Computed values

With MN15-L, we obtain for PbCdSe2 [P-4m2] an electron effective mass m* of 0.59 m_e.
With r²SCAN, we obtain for LaPd2Cd [R-3m] an electrical resistivity at 300 K of 20.5 micro-ohm cm.
With MS-B86bl, we obtain for intermetallic InLa2Zn3Al4 [P-4m2] an atomic volume of 20.8 Å³/atom.
With SCAN+rVV10, we obtain for TiWPtCu [Pmmm] a density of states N(E) averaged over approximately EF ± 0.2 eV of 0.664 states/eV per atom and an average Fermi velocity of 4.530 10⁵ m/s.
With PBEsol+SOC, we obtain for the tungsten tin phosphide W2SnP [P4mm] a density of states N(E) averaged over approximately EF ± 0.2 eV of 0.562 states/eV per atom and an average Fermi velocity of 3.550 10⁵ m/s.
With PET-OMat-S (machine-learned potential), we obtain for ε1-tricopper germanide [Pmmn] (-0.75% biaxial strain in the (001) plane) a lowest optical phonon frequency at Γ (imaginary shown as negative) of 97.14 cm⁻¹.
With r²SCAN, we obtain for intermetallic CrFe2Ni [P4/mmm] (at 2.5 GPa) (remark: doubtful; without LO-TO splitting) a highest phonon wavenumber at q = 0 (without LO–TO splitting) of 305 cm⁻¹.
With r²SCAN, we obtain for Al2NP [P3m1] (at 2.5 GPa) (remark: without LO-TO splitting) a highest phonon wavenumber at q = 0 (without LO–TO splitting) of 679 cm⁻¹.
With PBEsol+D3, we obtain for C2H3AgClN [P21/m] (at 4.5 GPa) a computed electronic band gap of 2.66 eV.
With vdW-DF3-opt1, we obtain for MgAg2SiS4 [I-42m] an atomic volume of 21.4 Å³/atom.
Calculations on Ba4Sn3GeO12 [P1] with PBEsol yield an incompressibility of 48 GPa.
With PBEsol, we obtain for the calcium thorium sulfide Ca2ThS4 [Cmmm] (-4.5% uniaxial strain along [001]) a strain-induced change in total energy of 15.58 meV per atom and a uniaxial stress (tension positive) of -4.156 GPa.
Calculations on ZrPbO4 [I41md] with LDA yield a formation energy per atom of -2.45 eV/atom.
Calculations on intermetallic YbPdCu4 [F-43m] with r2SCAN+SOC (remark: doubtful) yield a density of states N(E) averaged over approximately EF ± 0.2 eV of 1.876 states/eV per atom.
With r²SCAN, we obtain for the yttrium copper germanide YCu2Ge2 [I4/mmm] a calculated density of 7.193 g/cc, an average nearest-neighbour interatomic distance of 2.557 Å, a cell parameter a of 4.033 Å, a c-axis length of 10.25 Å and an average of the 4 shortest interatomic distances from the Cu site of 2.420 Å. Experimentally, YCu2Ge2 (I4/mmm) has a = 4.035, c = 10.303 Å (CeAl2Ga2 type).
Calculations on RuSi [Immm] with HSE06 yield a lowest optical phonon frequency at Γ (imaginary shown as negative) of 192.3 cm⁻¹.